Simulation summary

| Formula | System | Method | Remark | Al Bader charge (ground state) [e] | q_Bader(Al) with the core hole (hole charge included) [e] |
|---|---|---|---|---|---|
| amorphous Al2O3 with a surface OH density of 7.2 nm⁻² | surface Al atom (bonded to 4 O, and to O of the adsorbate; 1.6 Å below the adsorbate-free surface's top heavy atom) beside intact adsorbed Hf(OMe)4, adsorbate coverage of 0.90 per nm² | r2SCAN on r2SCAN+rVV10 geometries | one small patch, and a learned potential made the glass; the surface is metastable, as it has a lower form; partly dissociated, with a bond stretched by over 18%; a bond of the surface opens | 2.50 | 2.96 |